formula, symmetry, system, theory, zero-phonon line for hole capture in charge state 0 [eV], "dFC (hole capture, initial charge state 0) [eV]", avg. phonon energy (h⁺ capture at q = 0) [meV], "S (Huang–Rhys, lower bound) for h⁺ capture at q = 0", classical barrier for nonradiative hole capture in charge state 0 [eV], emission FWHM at 300 K for hole capture in charge state 0 [eV]
GaAl7N8, "Cm, No. 8", "substitutional As on the Al site (As_Al), an ordered alloy, on the 2a site with 4 N neighbours at a mean 1.90 Å", r2SCAN with HSE06 band edges, 2.98, 1.21, 57, 21.1, 0.65, 0.69